According to r²SCAN, a bromine atom occupying an oxygen lattice site (next to 2 Ta and 1 W) in TaWO4 [Cmmm] (6.25% Br-doped) has a density of states within about 0.4 eV of the Fermi energy of 0.423 states/eV per atom.